Simulation summary

DFT-PBEsol run on SnPd7Te8 [#156], short dopant–dopant distance (remark: doubtful) finished: defect–defect interaction energy (negative if attractive) = -0.100 eV
DFT-HSE06 run on In2Ga5GeP2As6 [#38], two widely spaced dopants (remark: doubtful: it includes the strain energy of another functional's geometry) finished: defect–defect interaction energy (negative if attractive) = -0.178 eV
r2SCAN+rVV10 run on W4Sn2TeS7Se4 [#1], middle pair (remark: doubtful: the reference from which the result counts may be unsound) finished: defect–defect interaction energy (negative if attractive) = 0.260 eV
DFT (LDA) run on Ca4Ta4SO13 [#1], short dopant–dopant distance (remark: doubtful: it includes the strain energy of another functional's geometry) finished: defect–defect interaction energy (negative if attractive) = -0.533 eV
r2SCAN+rVV10 run on Sc6Al2PO11 [P1], close pair (remark: doubtful: it includes the strain energy of another functional's geometry) finished: defect–defect interaction energy (negative if attractive) = -3.529 eV
HISS run on Ca2Sc2AlZn7 [#35], short dopant–dopant distance (remark: doubtful: it includes the strain energy of another functional's geometry) finished: defect–defect interaction energy (negative if attractive) = -0.036 eV
DFT-HSE06 run on Rh6Bi3Te8Se [#1], two widely spaced dopants (remark: doubtful: it includes the strain energy of another functional's geometry) finished: defect–defect interaction energy (negative if attractive) = -0.020 eV
r2SCAN+D3(BJ) run on Nb7AlB6 [#2], two widely spaced dopants (remark: doubtful: it includes the strain energy of another functional's geometry) finished: defect–defect interaction energy (negative if attractive) = -0.285 eV
DFT-HSE06 run on Sr2NiPt5Ga8 [Imma], far pair (remark: doubtful: it includes the strain energy of another functional's geometry) finished: defect–defect interaction energy (negative if attractive) = -0.032 eV
r2SCAN+SOC run on CuPd7Ag10 [#8], middle pair (remark: doubtful: it includes the strain energy of another functional's geometry) finished: defect–defect interaction energy (negative if attractive) = 0.067 eV
DFT-PBEsol run on Ba6Au3Cu9Zn2As10 [#1], middle pair (remark: doubtful) finished: defect–defect interaction energy (negative if attractive) = 0.275 eV
HSEsol run on Zr4IrPt7Ag4 [#12], short dopant–dopant distance (remark: doubtful: it includes the strain energy of another functional's geometry) finished: defect–defect interaction energy (negative if attractive) = 0.002 eV
PET-OMat-S (machine-learned potential) run on Na7PbLi8S8 [#8], two widely spaced dopants finished: defect–defect interaction energy (negative if attractive) = 0.706 eV
DFT (LDA) run on SrMo6PS7 [#148], two widely spaced dopants (remark: doubtful: it includes the strain energy of another functional's geometry) finished: defect–defect interaction energy (negative if attractive) = -0.150 eV
DFT-HSE06 run on Ag4Te11SI4 [P1], close pair (remark: doubtful: the reference from which the result counts may be unsound) finished: defect–defect interaction energy (negative if attractive) = -0.087 eV
GFN1-xTB (tight binding) run on Ga6Al9As2P10Sb3 [#5], middle pair finished: defect–defect interaction energy (negative if attractive) = 0.142 eV
DFT-r2SCAN run on Pt3Cu16Au2Zn3 [#1], short dopant–dopant distance (remark: doubtful: the reference from which the result counts may be unsound) finished: defect–defect interaction energy (negative if attractive) = 0.032 eV
DFT-r2SCAN run on Ir8Al7Co [#65], middle pair (remark: doubtful) finished: defect–defect interaction energy (negative if attractive) = 0.255 eV
DFT-HSE06 run on Hf2Zr4Nb2CN7 [#8], two widely spaced dopants (remark: doubtful: it includes the strain energy of another functional's geometry) finished: defect–defect interaction energy (negative if attractive) = -0.038 eV
PET-MAD-S 1.6+D3(BJ) (machine-learned potential) run on Hg7BiO8 [#8], two widely spaced dopants finished: defect–defect interaction energy (negative if attractive) = -0.338 eV
CHGNet 0.3.0 (machine-learned potential) run on Na4Ca2Ge2ICl11 [#1], middle pair finished: defect–defect interaction energy (negative if attractive) = -0.035 eV
mBEEF run on In8P2SnAs5 [#3], two widely spaced dopants (remark: doubtful: it includes the strain energy of another functional's geometry) finished: defect–defect interaction energy (negative if attractive) = 0.039 eV
rev-vdW-DF2 run on Nb2Pt2S7Br [#8], two widely spaced dopants finished: defect–defect interaction energy (negative if attractive) = 0.918 eV
DFT-HSE06 run on In5Al2SiSb6 [#1], middle pair (remark: doubtful: it includes the strain energy of another functional's geometry) finished: defect–defect interaction energy (negative if attractive) = 0.158 eV
PET-OMat-S (machine-learned potential) run on CdGa6N2P5 [#5], two widely spaced dopants finished: defect–defect interaction energy (negative if attractive) = -0.081 eV
r2SCAN+D3(BJ) run on Sc4Al4SO11 [#1], short dopant–dopant distance finished: defect–defect interaction energy (negative if attractive) = -0.789 eV
vdW-DF2 run on YZr5Ti6Ir6 [#2], short dopant–dopant distance (remark: doubtful: it includes the strain energy of another functional's geometry) finished: defect–defect interaction energy (negative if attractive) = -0.068 eV
DFT-PBEsol run on Y8SbB18 [#12], short dopant–dopant distance (remark: doubtful) finished: defect–defect interaction energy (negative if attractive) = 0.097 eV
DFT-PBEsol run on Te3Se8IO3 [#1], middle pair (remark: doubtful: the reference from which the result counts may be unsound) finished: defect–defect interaction energy (negative if attractive) = -0.822 eV
DFT-r2SCAN run on Y4Zn2Ge2AsN7 [#1], middle pair (remark: doubtful: the reference from which the result counts may be unsound) finished: defect–defect interaction energy (negative if attractive) = 2.721 eV
r2SCAN+D3(BJ) run on Mg8PSe7 [#74], middle pair (remark: doubtful: it includes the strain energy of another functional's geometry) finished: defect–defect interaction energy (negative if attractive) = -0.037 eV
DFT-r2SCAN run on K6Pt3Ge2C16N18 [#1], short dopant–dopant distance finished: defect–defect interaction energy (negative if attractive) = 0.020 eV